DFT results

Formula; Symmetry; System; Method; Remark; Result
wurtzite AlN; P6_3mc, #186; complex formed by a C substitutional on N and a Mg substitutional on Al (CN–MgAl), charge +1, spin 1/2, about C1 symmetry, nucleus: Mg with 3 N at 1.99 to 2.05 Å and 1 C at 2.37 Å, part of the defect, 2.37 Å from the atom with the most spin; r²SCAN on HSE06 geometries; this charge is never the stable one; "quadrupole coupling eQVzz/h of ²⁵Mg 16.0 MHz; net spin on the atom (in its Voronoi cell) 0.040 electrons"
MgO; Fm-3m, #225; complex formed by a Na substitutional on Mg and the H interstitial (Na_Mg–H_i), charge -1, spin 1/2, about C3v symmetry, nucleus: Mg with 6 O at 1.98 to 2.12 Å, 3.53 Å from the atom with the most spin, mean of 3 alike; PBEsol on HSE06 geometries; this charge is never the stable one; "quadrupole coupling eQVzz/h of ²⁵Mg -6.84 MHz; net spin on the atom (in its Voronoi cell) 0.004 electrons"
HfZrO4; Pc; Mg on Hf's site next to a vacancy of O, polar orthorhombic phase, Hf and Zr in alternate (001) planes, charge -1, spin 1/2, on the O site with 2 Hf and 1 Zr at a mean 2.11 Å, about C1 symmetry, nucleus: Mg with 5 O at 2.09 to 2.19 Å, part of the defect, 3.97 Å from the atom with the most spin; HSE06; -; "quadrupole coupling eQVzz/h of ²⁵Mg -7.55 MHz; field-gradient asymmetry η 0.80; net spin on the atom (in its Voronoi cell) 0.112 electrons; net s spin on the atom (in its PAW sphere) 0.005 electrons; net p spin on the atom (in its PAW sphere) 0.004 electrons; net d spin on the atom (in its PAW sphere) 0.001 electrons"
4H-SiC; -; complex formed by a Be substitutional on Si and a Mg substitutional on Si (BeSi–MgSi), 4H polytype, charge 0, spin 1, on the hexagonal site of Si and the hexagonal site of Si, about C1 symmetry, nucleus: Mg with 4 C at 2.13 to 2.16 Å, part of the defect, 2.13 Å from the atom with the most spin; PBEsol on HSE06 geometries; may be spin-contaminated; "quadrupole coupling eQVzz/h of ²⁵Mg -1.95 MHz; net spin on the atom (in its Voronoi cell) 0.083 electrons"